## NbSn₂ [I4/mmm, #139], (100) face, 9.1 Å thin film
r²SCAN+SOC results
electronic density of states near the Fermi level (within about 0.2 eV): 0.752 states/eV per atom

## CuPd₃Zn [Cmcm, #63], (010) face, 8.3 Å thin film
HSE12s results
electronic density of states near the Fermi level (within about 0.2 eV): 0.314 states/eV per atom

## B₂Ta₃ [P4/mbm, #127], (101) face, 4.3 Å thin film
r2SCAN meta-GGA results
electronic density of states near the Fermi level (within about 0.2 eV): 0.618 states/eV per atom

## Mg2In3 [R-3m], (10-11) surface, 11.5 Å film
r2SCAN meta-GGA results
electronic density of states near the Fermi level (within about 0.2 eV): 0.388 states/eV per atom

## Ni₄Sn₂YZn [R-3m, #166], (11-20) face, 10.5 Å thin film
GGA-PBEsol results
electronic density of states near the Fermi level (within about 0.2 eV): 0.638 states/eV per atom

## LaCu2P2 [I4/mmm], (100) surface, 3.9 Å film
DFT-LDA results
electronic density of states near the Fermi level (within about 0.2 eV): 0.457 states/eV per atom

## Pt4Ag [I4/m], (100) surface, 9.4 Å film
vdW-DF3-opt2 results
electronic density of states near the Fermi level (within about 0.2 eV): 1.512 states/eV per atom

## TiAs2-type hafnium diantimonide, (010) face, 3.7 Å thin film
rev-vdW-DF2 results
electronic density of states near the Fermi level (within about 0.2 eV): 0.849 states/eV per atom

## Ni4Au3 [I4/mmm]
vdW-DF2 results
electronic density of states near the Fermi level (within about 0.2 eV): 1.165 states/eV per atom
spin polarisation in the vicinity of the Fermi level: -67.51 %
maximum site-projected spin moment: 0.484 μ_B

## V2CrS6 [C2/m], sheet, 1 layer
r²SCAN+D3(BJ) results
electronic density of states near the Fermi level (within about 0.2 eV): 0.440 states/eV per atom
spin polarisation in the vicinity of the Fermi level: 85.52 %
maximum site-projected spin moment: 2.595 μ_B

## Pd8AuIn2 [C2/m], (100) surface, 13.4 Å film
HISS results
electronic density of states near the Fermi level (within about 0.2 eV): 0.210 states/eV per atom

## Ba₆F₂NO₃ [C2/m, #12], (010) face, 11.7 Å thin film
vdW-DF3-opt2 results
electronic density of states near the Fermi level (within about 0.2 eV): 0.328 states/eV per atom

## InNi₄Sn₆ [I-42m, #121], (001) face, 4.7 Å thin film
optB86b-vdW results
electronic density of states near the Fermi level (within about 0.2 eV): 0.644 states/eV per atom

## Zr2PtGe, (010) film, about 8 Å thick (on the ordered crystal's own axes), with Pd for the outermost Pt
HISS results
electronic density of states near the Fermi level (within about 0.2 eV): 0.462 states/eV per atom

## Zr4AgZn [P4/mmm]
HISS+SOC results
electronic density of states near the Fermi level (within about 0.2 eV): 0.479 states/eV per atom

## AlPt₅ [Cmmm, #65], (010) face, 11.7 Å thin film
r2SCAN meta-GGA results
remark: doubtful
electronic density of states near the Fermi level (within about 0.2 eV): 0.734 states/eV per atom

## Mg₅Zn [P4/mmm, #123], (110) face, 4.5 Å thin film
r²SCAN-L results
electronic density of states near the Fermi level (within about 0.2 eV): 0.626 states/eV per atom

## AuCaZn₃ [I4mm, #107], (100) face, 4.1 Å thin film
GGA-PBEsol results
remark: doubtful
electronic density of states near the Fermi level (within about 0.2 eV): 0.519 states/eV per atom

## Hf4C3 [R-3m], (10-11) surface, 5.6 Å film
N12 results
electronic density of states near the Fermi level (within about 0.2 eV): 0.714 states/eV per atom

## FePt₃ [I4/mmm, #139], (100) face, 5.8 Å thin film
r2SCAN meta-GGA results
electronic density of states near the Fermi level (within about 0.2 eV): 0.957 states/eV per atom
spin polarisation in the vicinity of the Fermi level: -40.14 %
maximum site-projected spin moment: 3.506 μ_B

## AuPdScZn [F-43m, #216], (110) face, 9.0 Å thin film
r2SCAN meta-GGA results
remark: doubtful: the k-mesh, or the interpolation on it, may be too coarse
electronic density of states near the Fermi level (within about 0.2 eV): 0.476 states/eV per atom

## Mo₄TaW₃ [Immm, #71]
GGA-PBEsol results
electronic density of states near the Fermi level (within about 0.2 eV): 0.495 states/eV per atom
isotropic shear modulus μ (Hill approximation): 132.5 GPa
polycrystalline Young's modulus (Hill): 344.4 GPa
polycrystalline Poisson's ratio ν (Hill average): 0.300
isotropic aggregate VP: 5.607 km s⁻¹
polycrystalline shear wave velocity: 2.999 km s⁻¹

## TiNbMo2N4 [P-6m2], (11-20) surface, 4.3 Å film
BEEF-vdW results
electronic density of states near the Fermi level (within about 0.2 eV): 0.758 states/eV per atom

## NbPt2Pd6 [C2/m], (100) surface, 11.1 Å film
HSE06 hybrid DFT results
electronic density of states near the Fermi level (within about 0.2 eV): 0.527 states/eV per atom

## Al₄CoIrRh₂ [R-3m, #166], (11-20) face, 6.2 Å thin film
HSE06 hybrid DFT results
remark: doubtful
electronic density of states near the Fermi level (within about 0.2 eV): 0.224 states/eV per atom
spin polarisation in the vicinity of the Fermi level: -7.21 %

## β-MoGe2 [I4/mmm], (100) surface, 8.2 Å film
HSE06 hybrid DFT results
electronic density of states near the Fermi level (within about 0.2 eV): 0.495 states/eV per atom

## Al₆MnSi₂ [P-62m, #189], (10-10) face, 17.7 Å thin film
r2SCAN meta-GGA results
electronic density of states near the Fermi level (within about 0.2 eV): 0.299 states/eV per atom

## Au₃BiMg₂ [P4/mmm, #123], (101) face, 9.5 Å thin film
r2SCAN meta-GGA results
electronic density of states near the Fermi level (within about 0.2 eV): 0.400 states/eV per atom

## Ir₄NiRh₄, (110)-cut slab, thickness t ≈ 11 Å (ordered-cell indices)
HISS results
electronic density of states near the Fermi level (within about 0.2 eV): 0.691 states/eV per atom

## Ti2TaAl9 [C2/m], (100) surface, 20.5 Å film
optB88-vdW results
electronic density of states near the Fermi level (within about 0.2 eV): 0.479 states/eV per atom

## PtCu2Al2 [P3m1], (11-20) surface, 6.1 Å film
r2SCAN meta-GGA results
electronic density of states near the Fermi level (within about 0.2 eV): 0.387 states/eV per atom

## MoV₈ [I4/mmm, #139], (100) face, 13.4 Å thin film
HSE06 hybrid DFT results
electronic density of states near the Fermi level (within about 0.2 eV): 0.821 states/eV per atom